Relaxed structures from a DFT study of these cases:
- (cyclopentadienyl)tris(dimethylamido)hafnium adsorbed on a full inhibitor layer of butanoic acid (bound by nPrCOOH → C4H7O2* + ½ H2; 6.1 per nm²) on bare Cu(111)
- the reaction HfCp(NMe2)3 → Hf(C5H5)(NMe2)2* + NMe2* (HfCp(NMe2)3 = (cyclopentadienyl)tris(dimethylamido)hafnium) at a full inhibitor layer of butanoic acid (bound by nPrCOOH → C4H7O2* + ½ H2; 6.1 per nm²) on bare Cu(111)
- the reaction HfCp(NMe2)3 → C11H22HfN3* + H* (by C-H scission; HfCp(NMe2)3 = (cyclopentadienyl)tris(dimethylamido)hafnium) at a full inhibitor layer of butanoic acid (bound by nPrCOOH → C4H7O2* + ½ H2; 6.1 per nm²) on bare Cu(111)
- the reaction [C4H7O2]* + HfCp(NMe2)3 → NMe2* + [C4H7O2]Hf(C5H5)(NMe2)2* (HfCp(NMe2)3 = (cyclopentadienyl)tris(dimethylamido)hafnium) at a full inhibitor layer of butanoic acid (bound by nPrCOOH → C4H7O2* + ½ H2; 6.1 per nm²) on bare Cu(111)
- (cyclopentadienyl)tris(dimethylamido)hafnium adsorbed on a full inhibitor layer of butanoic acid (bound by nPrCOOH → C4H7O2* + ½ H2; 6.1 per nm²), less one molecule per cell, on bare Cu(111)
- the reaction HfCp(NMe2)3 → C11H22HfN3* + H* (by C-H scission; HfCp(NMe2)3 = (cyclopentadienyl)tris(dimethylamido)hafnium) at a full inhibitor layer of butanoic acid (bound by nPrCOOH → C4H7O2* + ½ H2; 6.1 per nm²), less one molecule per cell, on bare Cu(111)
- the reaction HfCp(NMe2)3 → Hf(C5H5)(NMe2)2* + NMe2* (HfCp(NMe2)3 = (cyclopentadienyl)tris(dimethylamido)hafnium) at a full inhibitor layer of butanoic acid (bound by nPrCOOH → C4H7O2* + ½ H2; 6.1 per nm²), less one molecule per cell, on bare Cu(111)
- the reaction [C4H7O2]* + HfCp(NMe2)3 → NMe2* + [C4H7O2]Hf(C5H5)(NMe2)2* (HfCp(NMe2)3 = (cyclopentadienyl)tris(dimethylamido)hafnium) at a full inhibitor layer of butanoic acid (bound by nPrCOOH → C4H7O2* + ½ H2; 6.1 per nm²), less one molecule per cell, on bare Cu(111)

They can include metastable forms and reference structures, such as a clean host or a free molecule. Learned potentials proposed many of the starting structures, and made any amorphous part.

A slab (C43Cu108H79HfN3O16), relaxed in r2SCAN+rVV10 with the first 54 atoms held:
250
Lattice="13.0813 0 0 -6.5407 11.3288 0 0 0 32.5" pbc="T T F"
Cu 2.907 0 6
Cu 7.267 0 6
Cu 11.628 0 6
Cu 0.727 1.259 6
Cu 5.087 1.259 6
Cu 9.448 1.259 6
Cu -1.454 2.518 6
Cu 2.907 2.518 6
Cu 7.267 2.518 6
Cu 0.727 3.776 6
Cu 5.087 3.776 6
Cu 9.448 3.776 6
Cu -1.454 5.035 6
Cu 2.907 5.035 6
Cu 7.267 5.035 6
Cu -3.634 6.294 6
Cu 0.727 6.294 6
Cu 5.087 6.294 6
Cu -1.454 7.553 6
Cu 2.907 7.553 6
Cu 7.267 7.553 6
Cu -3.634 8.811 6
Cu 0.727 8.811 6
Cu 5.087 8.811 6
Cu -5.814 10.07 6
Cu -1.453 10.07 6
Cu 2.907 10.07 6
Cu 1.454 0 8.056
Cu 5.814 0 8.056
Cu 10.174 0 8.056
Cu -0.727 1.259 8.056
Cu 3.634 1.259 8.056
Cu 7.994 1.259 8.056
Cu 1.454 2.518 8.056
Cu 5.814 2.518 8.056
Cu 10.174 2.518 8.056
Cu -0.727 3.776 8.056
Cu 3.634 3.776 8.056
Cu 7.994 3.776 8.056
Cu -2.907 5.035 8.056
Cu 1.454 5.035 8.056
Cu 5.814 5.035 8.056
Cu -0.727 6.294 8.056
Cu 3.634 6.294 8.056
Cu 7.994 6.294 8.056
Cu -2.907 7.553 8.056
Cu 1.454 7.553 8.056
Cu 5.814 7.553 8.056
Cu -5.087 8.811 8.056
Cu -0.727 8.811 8.056
Cu 3.634 8.811 8.056
Cu -2.907 10.07 8.056
Cu 1.454 10.07 8.056
Cu 5.814 10.07 8.056
Cu 2.181 1.222 10.092
Cu 6.546 1.224 10.072
Cu 10.873 1.248 10.117
Cu 0.001 2.495 10.121
Cu 4.345 2.501 10.108
Cu 8.728 2.504 10.099
Cu 10.898 3.741 10.097
Cu 2.156 3.76 10.103
Cu 6.522 3.766 10.097
Cu -0.04 5.014 10.091
Cu 4.332 4.983 10.114
Cu 8.699 5.018 10.119
Cu -2.202 6.275 10.116
Cu 2.177 6.275 10.144
Cu 6.529 6.261 10.095
Cu -0.022 7.518 10.104
Cu 4.328 7.529 10.104
Cu 8.674 7.538 10.086
Cu -2.2 8.765 10.094
Cu 2.188 8.787 10.11
Cu 6.524 8.811 10.09
Cu -4.374 10.043 10.142
Cu 4.344 10.04 10.096
Cu 0.011 10.063 10.082
Cu -6.526 11.314 10.118
Cu -2.2 11.295 10.068
Cu 2.179 11.303 10.146
Cu 5.092 1.204 12.048
Cu 7.259 2.486 12.039
Cu 11.66 2.439 12.143
Cu 2.895 2.485 12.095
Cu 0.683 3.798 12.108
Cu 9.423 3.772 12.127
Cu -1.55 5.015 12.125
Cu 5.034 6.231 12.05
Cu 0.68 6.276 12.115
Cu 9.367 6.319 12.096
Cu 7.177 7.535 12.102
Cu -3.651 8.769 12.132
Cu 0.717 8.785 12.063
Cu 5.058 8.78 12.102
Cu -1.442 10.01 12.051
Cu -3.566 11.248 12.146
Cu 5.092 11.306 12.064
Cu 0.765 1.235 12.159
Cu 9.422 1.256 12.199
Cu 5.099 3.684 12.194
Cu 2.936 4.976 12.185
Cu 7.242 5.003 12.184
Cu -1.428 7.546 12.2
Cu 2.866 7.525 12.244
Cu -5.822 10.083 12.202
Cu 2.932 10.055 12.169
Cu 0.685 11.27 12.177
O 0.516 5.008 13.81
O -3.818 7.523 13.839
O 6.051 7.977 13.84
O 1.81 1.893 13.888
O 10.482 4.433 13.891
O 3.2 0.151 14.115
O 7.118 0.247 14.129
O 8.869 1.651 14.097
O -1.389 2.563 14.127
O 3.182 9.997 14.129
O 5.371 3.622 14.159
O 2.719 4.912 14.186
O 7.144 5.005 14.172
O -1.614 7.43 14.218
O 2.661 7.815 14.242
O 7.094 9.921 14.225
C 2.588 1.142 14.578
C 10.995 3.488 14.595
C 1.547 5.064 14.581
C -2.799 7.407 14.614
C 6.482 8.905 14.619
C 7.904 1.069 14.675
C 6.171 4.425 14.726
C 2.88 8.944 14.762
H -1.998 9.753 15.694
H 5.619 1.934 15.92
C 2.787 1.513 16.019
H 3.435 2.399 16.019
C 1.26 5.371 16.023
H 0.767 6.349 16.018
C 7.67 1.391 16.132
C 10.718 3.521 16.075
H 5.2 5.661 16.059
C -3.096 7.224 16.08
C 6.192 8.71 16.084
H 0.782 9.99 16.089
H 9.688 3.868 16.197
C 5.853 4.784 16.158
H -4.131 7.526 16.246
H 5.203 8.252 16.155
H 5.865 0.264 16.314
H 10.4 1.418 16.251
H 8.06 2.392 16.32
H 1.044 2.721 16.285
H -3.036 6.148 16.269
C 2.737 9.092 16.259
H 0.501 4.668 16.379
H 6.886 7.942 16.443
H 0.761 8.282 16.424
H 5.753 10.776 16.419
H 3.331 0.708 16.513
H 0.767 1.02 16.494
C 6.214 1.269 16.55
H -1.731 4.309 16.506
H 3.199 6.091 16.494
H 5.234 3.999 16.595
H 7.646 5.874 16.552
H 3.285 9.987 16.564
H 8.297 0.708 16.718
C 1.472 1.819 16.722
H -1.077 1.927 16.685
C 1.272 9.212 16.678
C -2.295 9.497 16.714
C 10.953 2.196 16.782
H 2.983 4.397 16.827
H -1.133 7.68 16.804
H 3.174 8.226 16.762
H -3.338 9.811 16.83
C 2.491 5.369 16.906
C 6.291 9.97 16.928
C -2.159 8.008 16.982
H -5.743 10.282 16.97
C 7.022 5.138 17.059
H 7.656 4.259 17.213
H -1.685 10.092 17.396
C 5.996 1.578 18.024
H -2.386 7.782 18.029
C 1.635 1.953 18.228
C 10.558 2.249 18.249
C 1.152 9.501 18.168
H 4.937 1.514 18.29
H 6.338 2.585 18.279
H 5.925 6.555 18.283
H 4.669 9.604 18.328
C 5.747 9.78 18.337
H 9.505 2.522 18.373
C 2.182 5.686 18.358
C 6.538 5.657 18.406
H 1.588 10.473 18.414
H 2.379 2.713 18.484
H 1.699 6.66 18.451
H 0.112 9.506 18.5
H 6.542 0.879 18.662
H 1.962 1.008 18.671
H 10.711 1.284 18.738
H 0.694 2.232 18.707
H 11.15 2.993 18.79
H 1.505 4.946 18.789
H -0.775 6.25 18.842
H 1.684 8.753 18.762
H 6.217 8.93 18.832
H 5.921 4.911 18.916
H 3.09 5.702 18.965
H -4.504 8.02 19.028
H 5.941 10.658 18.957
H -3.115 5.437 19.101
H 7.371 5.904 19.067
H -2.962 10.209 19.159
C -0.739 6.407 19.932
C -4.455 8.712 19.856
C -3.646 9.873 19.923
H -0.08 7.254 20.126
C -2.949 5.553 20.187
H -0.278 5.504 20.364
N -2.049 6.645 20.488
H -2.556 4.592 20.555
H -1.19 10.942 20.635
H 9.157 5.704 20.661
H 0.463 10.392 20.922
C 7.899 8.618 21.067
C -3.881 10.499 21.169
H 7.197 7.84 21.33
C -0.527 10.515 21.387
H 3.137 0.068 21.528
Hf -2.759 8.21 21.584
N -1.029 9.252 21.879
C -4.827 9.728 21.874
H -0.408 11.251 22.197
H 0.893 8.485 22.324
C -0.077 8.669 22.81
H -1.697 5.798 22.924
H -5.212 9.953 22.856
H -0.437 7.715 23.202
N -3.257 7.172 23.294
C -2.46 6.015 23.673
H 0.107 9.33 23.67
H 9.991 5.119 23.778
H 8.116 8.179 24.009
C 8.772 7.353 24.273
H 8.154 6.447 24.364
H -1.958 6.167 24.641
H -3.901 7.558 25.274

A slab (C32Cu108H56O16), relaxed in r2SCAN+rVV10 with the first 54 atoms held:
212
Lattice="13.0813 0 0 -6.5407 11.3288 0 0 0 27.5" pbc="T T F"
Cu 2.907 0 6
Cu 7.267 0 6
Cu 11.628 0 6
Cu 0.727 1.259 6
Cu 5.087 1.259 6
Cu 9.448 1.259 6
Cu -1.454 2.518 6
Cu 2.907 2.518 6
Cu 7.267 2.518 6
Cu 0.727 3.776 6
Cu 5.087 3.776 6
Cu 9.448 3.776 6
Cu -1.454 5.035 6
Cu 2.907 5.035 6
Cu 7.267 5.035 6
Cu -3.634 6.294 6
Cu 0.727 6.294 6
Cu 5.087 6.294 6
Cu -1.454 7.553 6
Cu 2.907 7.553 6
Cu 7.267 7.553 6
Cu -3.634 8.811 6
Cu 0.727 8.811 6
Cu 5.087 8.811 6
Cu -5.814 10.07 6
Cu -1.453 10.07 6
Cu 2.907 10.07 6
Cu 1.454 0 8.055
Cu 5.814 0 8.055
Cu 10.174 0 8.055
Cu -0.727 1.259 8.055
Cu 3.634 1.259 8.055
Cu 7.994 1.259 8.055
Cu 1.454 2.518 8.055
Cu 5.814 2.518 8.055
Cu 10.174 2.518 8.055
Cu -0.727 3.776 8.055
Cu 3.634 3.776 8.055
Cu 7.994 3.776 8.055
Cu -2.907 5.035 8.055
Cu 1.454 5.035 8.055
Cu 5.814 5.035 8.055
Cu -0.727 6.294 8.055
Cu 3.634 6.294 8.055
Cu 7.994 6.294 8.055
Cu -2.907 7.553 8.055
Cu 1.454 7.553 8.055
Cu 5.814 7.553 8.055
Cu -5.087 8.811 8.055
Cu -0.727 8.811 8.055
Cu 3.634 8.811 8.055
Cu -2.907 10.07 8.055
Cu 1.454 10.07 8.055
Cu 5.814 10.07 8.055
Cu 2.183 1.227 10.094
Cu 6.55 1.232 10.074
Cu 10.875 1.256 10.121
Cu 0.002 2.501 10.121
Cu 4.347 2.505 10.108
Cu 8.731 2.511 10.103
Cu 10.9 3.75 10.102
Cu 2.163 3.766 10.107
Cu 6.525 3.772 10.099
Cu -0.04 5.022 10.089
Cu 4.333 4.989 10.12
Cu 8.7 5.026 10.128
Cu -2.199 6.282 10.125
Cu 2.182 6.281 10.15
Cu 6.532 6.268 10.096
Cu -0.019 7.526 10.106
Cu 4.333 7.537 10.107
Cu 8.679 7.544 10.092
Cu -2.199 8.772 10.097
Cu 2.193 8.793 10.114
Cu 6.529 8.817 10.089
Cu -4.369 10.047 10.145
Cu 4.349 10.045 10.098
Cu 0.014 10.068 10.082
Cu -6.524 11.322 10.118
Cu -2.195 11.301 10.069
Cu 2.184 11.309 10.15
Cu 5.1 1.209 12.047
Cu 7.264 2.495 12.043
Cu 5.036 6.238 12.05
Cu -1.438 10.018 12.05
Cu 11.66 2.449 12.147
Cu 2.895 2.489 12.101
Cu 0.689 3.799 12.094
Cu 9.421 3.784 12.132
Cu -1.548 5.025 12.133
Cu 0.683 6.288 12.108
Cu 9.367 6.329 12.111
Cu 7.183 7.539 12.099
Cu -3.649 8.776 12.144
Cu 0.725 8.792 12.065
Cu 5.066 8.786 12.102
Cu -3.56 11.256 12.145
Cu 5.094 11.314 12.065
Cu 0.766 1.246 12.164
Cu 9.423 1.263 12.204
Cu 5.094 3.686 12.183
Cu 2.939 4.983 12.209
Cu 7.235 5.01 12.195
Cu -1.426 7.559 12.203
Cu -5.818 10.096 12.187
Cu 2.937 10.061 12.173
Cu 0.69 11.274 12.17
Cu 2.87 7.531 12.253
O 0.509 5.008 13.763
O 6.04 8.02 13.837
O 1.827 1.893 13.895
O 10.461 4.436 13.896
O -3.795 7.595 13.876
O 3.205 0.141 14.117
O 7.121 0.215 14.126
O 8.847 1.65 14.099
O -1.406 2.57 14.136
O 5.329 3.588 14.147
O 3.224 10.005 14.129
O 2.693 4.924 14.236
O 7.072 5.007 14.181
O -1.587 7.495 14.229
O 7.101 9.957 14.201
O 2.721 7.82 14.255
C 2.588 1.126 14.587
C 10.964 3.485 14.601
C 1.508 5.07 14.581
C -2.768 7.459 14.637
C 6.52 8.929 14.608
C 7.892 1.047 14.676
C 6.105 4.407 14.725
C 2.962 8.946 14.77
H 5.58 1.814 15.917
H 0.612 6.346 15.947
C 2.768 1.468 16.038
C 1.118 5.375 15.998
H -2.183 9.806 16.029
C 7.651 1.36 16.133
H 3.455 2.324 16.068
C 10.651 3.5 16.074
H 5.086 5.611 16.058
C -3.048 7.191 16.093
C 6.354 8.688 16.083
H 10.42 1.384 16.241
H 9.605 3.805 16.168
C 5.767 4.755 16.155
H -2.989 6.104 16.198
H 5.393 8.192 16.232
H 0.92 9.96 16.183
H 8.001 2.378 16.316
H 1.091 2.768 16.325
H 0.334 4.665 16.279
H -4.081 7.473 16.295
C 2.891 9.083 16.274
H 5.89 0.163 16.356
H 0.709 1.079 16.448
H 7.106 7.938 16.354
H 3.265 0.63 16.529
H -1.844 4.311 16.526
H 7.555 5.86 16.523
H 0.933 8.253 16.535
C 6.202 1.187 16.559
H 5.171 3.948 16.587
H 3.449 9.977 16.566
H 5.779 10.681 16.607
H 8.307 0.706 16.72
C 1.457 1.822 16.725
H -1.092 1.965 16.718
H 2.971 6.144 16.715
H 3.353 8.214 16.747
C 10.925 2.186 16.786
H -1.076 7.665 16.788
C 1.444 9.191 16.757
H -5.594 10.355 16.778
C 6.497 9.926 16.947
H 2.777 4.43 16.97
C 6.936 5.132 17.048
C 2.244 5.384 17.01
C -2.339 9.401 17.033
C -2.108 7.897 17.057
H 7.575 4.258 17.211
H -3.37 9.63 17.321
H -1.677 9.929 17.721
C 5.985 1.529 18.026
H -2.275 7.505 18.065
C 1.601 1.881 18.237
C 10.488 2.219 18.243
H 6.292 2.554 18.248
C 1.39 9.491 18.247
H 4.933 1.431 18.305
H 9.417 2.417 18.337
H 5.84 6.561 18.255
C 1.727 5.643 18.417
C 6.464 5.674 18.39
C 6.293 9.632 18.425
H 2.345 2.623 18.54
H 1.174 6.584 18.466
H 1.842 10.463 18.468
H 1.924 0.914 18.634
H 5.304 9.202 18.612
H 0.365 9.507 18.621
H 6.564 0.868 18.677
H 10.694 1.269 18.741
H 0.655 2.139 18.72
H 1.045 4.849 18.734
H 11.014 3.003 18.797
H 1.943 8.741 18.819
H 7.036 8.918 18.791
H 5.865 4.932 18.926
H 7.303 5.95 19.032
H 6.379 10.539 19.025
H 2.541 5.693 19.144

A slab (C32Cu108H56O16), relaxed in r2SCAN+rVV10 with the first 54 atoms held:
212
Lattice="13.0813 0 0 -6.5407 11.3288 0 0 0 27.5" pbc="T T F"
Cu 2.907 0 6
Cu 7.267 0 6
Cu 11.628 0 6
Cu 0.727 1.259 6
Cu 5.087 1.259 6
Cu 9.448 1.259 6
Cu -1.454 2.518 6
Cu 2.907 2.518 6
Cu 7.267 2.518 6
Cu 0.727 3.776 6
Cu 5.087 3.776 6
Cu 9.448 3.776 6
Cu -1.454 5.035 6
Cu 2.907 5.035 6
Cu 7.267 5.035 6
Cu -3.634 6.294 6
Cu 0.727 6.294 6
Cu 5.087 6.294 6
Cu -1.454 7.553 6
Cu 2.907 7.553 6
Cu 7.267 7.553 6
Cu -3.634 8.811 6
Cu 0.727 8.811 6
Cu 5.087 8.811 6
Cu -5.814 10.07 6
Cu -1.453 10.07 6
Cu 2.907 10.07 6
Cu 1.454 0 8.055
Cu 5.814 0 8.055
Cu 10.174 0 8.055
Cu -0.727 1.259 8.055
Cu 3.634 1.259 8.055
Cu 7.994 1.259 8.055
Cu 1.454 2.518 8.055
Cu 5.814 2.518 8.055
Cu 10.174 2.518 8.055
Cu -0.727 3.776 8.055
Cu 3.634 3.776 8.055
Cu 7.994 3.776 8.055
Cu -2.907 5.035 8.055
Cu 1.454 5.035 8.055
Cu 5.814 5.035 8.055
Cu -0.727 6.294 8.055
Cu 3.634 6.294 8.055
Cu 7.994 6.294 8.055
Cu -2.907 7.553 8.055
Cu 1.454 7.553 8.055
Cu 5.814 7.553 8.055
Cu -5.087 8.811 8.055
Cu -0.727 8.811 8.055
Cu 3.634 8.811 8.055
Cu -2.907 10.07 8.055
Cu 1.454 10.07 8.055
Cu 5.814 10.07 8.055
Cu 2.198 1.221 10.103
Cu 10.872 1.253 10.074
Cu 0.006 2.517 10.077
Cu 4.372 2.5 10.092
Cu 8.707 2.496 10.134
Cu 2.187 3.729 10.096
Cu 6.544 3.739 10.086
Cu 10.886 3.776 10.099
Cu -0.016 5.022 10.141
Cu 4.331 5.015 10.083
Cu 8.685 5.024 10.087
Cu -2.204 6.259 10.103
Cu 2.161 6.28 10.124
Cu 6.533 6.298 10.093
Cu -0.001 7.529 10.081
Cu 4.334 7.552 10.091
Cu -2.194 8.808 10.092
Cu 2.181 8.795 10.109
Cu 6.522 8.793 10.111
Cu -4.362 10.043 10.141
Cu -0.012 10.08 10.138
Cu 4.35 10.068 10.08
Cu 6.543 11.304 10.062
Cu 6.557 1.23 10.166
Cu 8.702 7.536 10.15
Cu -2.184 11.291 10.153
Cu 2.171 11.306 10.152
Cu 11.643 0.043 12.048
Cu -1.462 7.504 12.029
Cu 5.131 1.227 12.123
Cu 0.716 1.258 12.066
Cu 2.952 2.432 12.139
Cu -1.423 2.514 12.069
Cu 0.746 3.701 12.126
Cu 5.075 3.787 12.072
Cu 9.421 3.769 12.092
Cu 2.889 4.982 12.109
Cu 7.206 5.046 12.077
Cu 5.017 6.313 12.051
Cu 9.412 6.255 12.142
Cu 0.737 8.785 12.072
Cu 5.043 8.83 12.11
Cu 7.219 10.085 12.099
Cu 9.502 1.272 12.161
Cu 7.269 2.503 12.212
Cu -1.445 4.992 12.214
Cu 0.675 6.317 12.175
Cu 2.874 7.494 12.186
Cu 7.181 7.55 12.208
Cu -3.63 8.751 12.163
Cu -1.427 10.017 12.208
Cu 2.922 10.042 12.151
Cu -3.675 11.275 12.199
Cu 0.775 11.285 12.295
O 1.908 4.288 13.808
O 5.911 4.663 13.781
O 9.179 5.105 13.845
O 4.116 2.001 13.877
O 4.023 9.532 13.911
O 7.084 10.071 14.017
O 9.554 1.259 14.107
O -3.29 8.384 14.078
O -1.308 9.436 14.131
O 3.002 0.093 14.21
O 7.102 2.828 14.228
O -1.721 4.794 14.235
O 0.713 6.14 14.174
O 3.158 7.489 14.193
O 6.965 7.835 14.178
O 1.186 11.286 14.286
C 3.788 0.985 14.594
C 6.455 3.83 14.596
C 10.173 4.843 14.618
C 1.308 5.126 14.584
C 3.635 8.553 14.644
C -2.237 8.766 14.664
C 7.083 8.994 14.67
C 8.667 0.643 14.77
H -1.387 11.316 15.779
C 4.462 0.826 15.928
H 5.502 6.106 15.933
H 2.798 3.227 15.957
H 9.042 3.786 16.008
C 1.329 4.781 16.044
H 7.23 6.023 16.027
H -0.226 7.37 15.964
H 5.07 1.705 16.136
C 6.26 4.103 16.063
C 9.813 4.56 16.05
C -2.103 8.377 16.119
C 3.813 8.719 16.129
H 0.52 4.057 16.191
H 3.468 4.819 16.181
C 7.265 9.149 16.16
H -5.695 11.283 16.237
C 8.789 0.813 16.27
H 5.271 3.707 16.318
H -2.723 7.492 16.283
H 4.878 8.573 16.323
H -4.74 9.037 16.334
H 5.763 10.678 16.336
H 9.308 5.451 16.441
C 6.319 5.58 16.436
H -0.098 9.057 16.393
H 3.613 9.765 16.373
H 9.849 0.705 16.526
H 8.556 1.868 16.452
H -1.656 3.242 16.531
C 2.648 4.166 16.495
H 6.986 3.515 16.631
H 1.075 5.668 16.626
C -0.676 8.15 16.584
H 1.95 7.846 16.724
H 6.798 8.307 16.676
H -2.559 9.183 16.708
C 6.781 10.496 16.689
H 6.872 0.065 16.837
H 3.308 6.75 16.781
H -3.614 10.965 16.832
C -2.121 4.141 16.948
H -1.357 4.921 16.934
C 3.005 7.775 16.999
H 1.608 10.219 16.987
C 3.516 0.519 17.083
C 1.369 11.273 17.147
H 2.798 1.334 17.202
C 6.247 5.765 17.944
C 2.685 3.949 17.999
C -0.626 7.773 18.059
H 6.326 6.816 18.228
C 6.833 10.567 18.207
H 1.859 3.31 18.327
H 3.616 3.472 18.317
H 5.304 5.385 18.347
H -1.18 6.849 18.25
H -1.578 10.788 18.301
C 4.276 0.305 18.384
H 9.747 3.089 18.409
C 10.495 3.886 18.374
H 7.06 5.229 18.444
H 0.398 7.622 18.404
H 2.599 4.898 18.535
C 3.201 8.074 18.479
H -0.02 0.219 18.573
C 8.061 0.299 18.62
H 4.877 1.183 18.638
H -5.237 10.379 18.58
H -1.072 8.552 18.685
H 2.857 9.081 18.729
H 6.175 9.819 18.66
H 7.75 1.332 18.807
H 10.041 4.783 18.805
H 4.257 8.008 18.754
H 9.101 0.208 18.945
H -1.757 3.59 19.019
H 2.654 7.371 19.11
H 3.599 0.112 19.218
H 0.913 10.979 19.255
